First-principles data

Mg30ZnCoO32 (P4/mmm, No. 123); r²SCAN+U; valence-band effective DOS at 300 K 1e+20 per cm³; E(VB) − E(VB−1) in the spin channel of the valence-band maximum 0.27 eV; splitting between the highest spin-up and highest spin-down valence states 0.27 eV
Tl2Ba3PuO9 (P-3m1, No. 164); DFT (r2SCAN); valence-band effective DOS at 300 K 1.3e+20 per cm³; E(VB) − E(VB−1) in the spin channel of the valence-band maximum 0.49 eV; splitting between the highest spin-up and highest spin-down valence states 0.39 eV
Fr2LiAmBr6 (Fm-3m); r²SCAN+rVV10; valence-band effective DOS at 300 K 4.1e+20 per cm³; E(VB) − E(VB−1) in the spin channel of the valence-band maximum 0.00 eV; splitting between the highest spin-up and highest spin-down valence states 0.88 eV
KCuHgF6 (P312, No. 149); DFT (r2SCAN); valence-band effective DOS at 300 K 1.1e+21 per cm³; E(VB) − E(VB−1) in the spin channel of the valence-band maximum 0.00 eV; splitting between the highest spin-up and highest spin-down valence states 0.07 eV